In2Mg2Ba in I4/mmm, tetragonal, lattice fixed to that of BaMg2Au2; MN15-L; density of states within about 0.2 eV of the Fermi level 0.630 states/eV per atom
Mg6InAl in Amm2; HSE06 hybrid DFT; theoretical band gap 0.00 eV
Si5C in P-6m2, hexagonal, -2% [1-100] uniaxial strain; HSE06 hybrid DFT; density of states within about 0.4 eV of the Fermi level 0.066 states/eV per atom; energy relative to the unstrained cell 3.920 meV/atom; uniaxial stress, positive in tension -3.686 GPa
Ti2Ta2GeSi in P4mm, tetragonal; PET-OMat-S (machine-learned potential) (remark: without LO-TO splitting); highest zone-center phonon frequency 396 cm-1